DFT results

wurtzite-type ZnO with magnesium on 25% of the cation sites, segregated to every second (0001) plane, single-domain configuration, supercell of Zn36Mg12O48, σ_ij = 0 for all components / HSE06 hybrid DFT (remark: the same calculation in r2SCAN+rVV10 missed its lab check) / d33 11.5 pm/V / d31 -5.3 pm/V / d15 -9.4 pm/V / d33,f (clamped film, along c) 6.26 pm/V
Al0.83Sc0.17N (wurtzite, compensated vacancies, cation sites 2.08% vacant, N sites 2.08% vacant), fully relaxed, single Al39Sc8N47 SQS, single domain / r2SCAN meta-GGA / d33 11.5 pm/V / d31 -4.0 pm/V / d15 -2.6 pm/V / d33,f (clamped film, along c) 7.92 pm/V
Pca2_1 Hf0.5Zr0.5O2:Nb with 12.5% Nb and 3.12% charge-compensating vacancies, both on the cation sublattice, fully relaxed (zero stress), one Zr14Hf13Nb4O64 SQS realization, single ferroelectric domain, Voigt axes 1 ∥ long lattice vector and 3 ∥ P counted from fluorite / DFT-LDA (remark: not checked against measurements) / d33 -2.8 pm/V / d31 -2.2 pm/V / d32 -2.3 pm/V / d15 -2.2 pm/V / d24 7.5 pm/V / d33,f (clamped film, along c) -4.30 pm/V
anion-substituted WZ Al0.75Sc0.25N ([P] = 4.17% of anions), fully relaxed, single Al36Sc12P2N46 SQS, single domain / DFT-LDA (remark: the same calculation in r2SCAN+rVV10 missed its lab check) / d33 14.6 pm/V / d31 -5.5 pm/V / d15 -2.9 pm/V / d33,f (clamped film, along c) 9.07 pm/V
wurtzite AlN with Mg on 12.5% of the cation sites and Zr on 12.5% of the cation sites, with the dopants filling adjacent basal planes in turn, stress-free, Al36Mg6Zr6N48 cell, single domain / DFT (PBEsol) (remark: the same calculation in r2SCAN+rVV10 missed its lab check) / d33 7.1 pm/V / d31 -3.0 pm/V / d15 -7.0 pm/V / d33,f (clamped film, along c) 4.79 pm/V
ZrO2 (polar orthorhombic, No. 29) doped with In and Nb on 3.12% and 3.12% of the cation sites respectively, fully relaxed (zero stress), one Zr30InNbO64 SQS realization, single ferroelectric domain, Voigt axes 1 ∥ long lattice vector and 3 ∥ P counted from fluorite / r2SCAN meta-GGA (remark: not checked against measurements) / d33 -1.9 pm/V / d31 -5.1 pm/V / d32 -2.9 pm/V / d15 -4.2 pm/V / d24 8.8 pm/V / d33,f (clamped film, along c) -4.10 pm/V
polar orthorhombic (Pca21) ZrO2 with Cr on 12.5% of the cation sites and compensating vacancies on 3.12% of the O sites, stress-free, one quasi-random Zr28Cr4O62 cell, single domain, axis 1 the long one and 3 along the polarization as counted from fluorite / DFT (PBEsol) (remark: not checked against measurements) / d33 -1.7 pm/V / d31 -0.2 pm/V / d32 -3.0 pm/V / d15 -0.8 pm/V / d24 10.6 pm/V / d33,f (clamped film, along c) -2.93 pm/V
Sc-substituted wurtzite GaN (8.33% cation-site substitution), fully relaxed, single Ga44Sc4N48 SQS, single domain / r²SCAN+rVV10 (remark: this method missed its lab check) / d33 4.0 pm/V / d31 -1.9 pm/V / d15 -3.3 pm/V / d33,f (clamped film, along c) 2.80 pm/V
wurtzite Zn0.67Mg0.33O with Sn on 2.08% of the cation sites and compensating vacancies on 2.08% of the cation sites, stress-free, one quasi-random Zn30Mg16SnO48 cell, single domain / r²SCAN+rVV10 (remark: this method missed its lab check; uncertain, as one strain is very soft; linear only in small strains; functionals disagree widely) / d33 61.7 pm/V
magnesium- and silicon-codoped wurtzite Al0.67Sc0.33N, with 4.17% and 4.17% of cation sites occupied, respectively, fully relaxed, single Al28Sc16Si2Mg2N48 SQS, single domain / r2SCAN meta-GGA (remark: the same calculation in r2SCAN+rVV10 missed its lab check) / d33 20.5 pm/V / d31 -7.5 pm/V / d15 -2.5 pm/V / d33,f (clamped film, along c) 11.28 pm/V
ZrO2 (polar orthorhombic, No. 29) doped with La and Mo on 6.25% and 3.12% of the cation sites respectively, fully relaxed (zero stress), one Zr29La2MoO64 SQS realization, single ferroelectric domain, Voigt axes 1 ∥ long lattice vector and 3 ∥ P counted from fluorite / DFT-LDA (remark: not checked against measurements) / d33 -4.5 pm/V / d31 -2.0 pm/V / d32 -2.4 pm/V / d15 -2.3 pm/V / d24 10.4 pm/V / d33,f (clamped film, along c) -6.10 pm/V
ZrO2 (polar orthorhombic, No. 29) doped with Lu and Nb on 3.12% and 3.12% of the cation sites respectively, fully relaxed (zero stress), one Zr30LuNbO64 SQS realization, single ferroelectric domain, Voigt axes 1 ∥ long lattice vector and 3 ∥ P counted from fluorite / r²SCAN+rVV10 (remark: not checked against measurements) / d33 -2.6 pm/V / d31 -3.0 pm/V / d32 -3.1 pm/V / d15 -3.1 pm/V / d24 8.7 pm/V / d33,f (clamped film, along c) -4.50 pm/V